LAK on r²SCAN geometries gives an O atom (bonded to 3 In; to 4 In without the defect; 2.40 Å from the defect) at an O vacancy holding one H (charge +1; as H on metal; the missing O was bonded to 3 In and 1 Ga; nearest metals Ga at 1.9 Å, In at 2.2 Å, In at 2.4 Å, In at 2.6 Å and Zn at 3.3 Å) in InGaZnO4 (amorphous, low density, 5.53 g/cm³) (remark: such values missed their lab check; a learned potential made the glass; includes a lasting rearrangement of the glass; the sign means little, as η is near 1) a ¹⁷O NMR quadrupolar coupling parameter C_Q of 4.32 MHz.